When trigonal CaAs2O6 (P-31m) is calculated with r²SCAN, the high-frequency dielectric constant ε∞ (r2SCAN) is 3.36.

When monoclinic Bi2Sn4Se7 (bismuth tin selenide) (C2/m) is calculated with HSE06 with spin-orbit coupling, the theoretical energy gap is 0.0 eV.